reaction Rh(MeCp)(chd)* → Rh(chd)* + (MeCp)* on Rh(211) precovered with 7.9 O per nm², 1.78 nm² cell, chd: 1,3-cyclohexadiene by RPBE//rev-vdW-DF2 (remark: the layer rearranges into a higher form than its reference, and a lower one may exist; an adsorbate's ring lies on the surface, and has nearly left its metal; the reactant is unbound in this method, so this means little) => forward activation barrier from the adsorbed reactant 0.07 eV
amorphous-phase GeSe, reaction Ge-Ge + H2O → Ge-OH + H-Ge of one molecule with one Ge-Ge bond, at one 2.59 Å bond picked for a low transition state and for a low product, with the attacked Ge bonded to 2 Se and 1 Ge, and the leaving Ge to 3 Se and 1 Ge at angles of 107°, 116° and 122° to the bond by transition-state theory on r2SCAN+rVV10 (remark: not checked against measurements; a learned potential made the glass; may be several orders of magnitude too high; the highest of 2 saddles; no tunnelling or back reaction) => base-10 logarithm of the unimolecular rate constant in s⁻¹ for reaction of the pre-reactive complex at 25 °C 4.0, log₁₀ k$_{eff}$ (effective rate per bond in s⁻¹, equilibrium with 1 bar gas, 25 °C) -2.1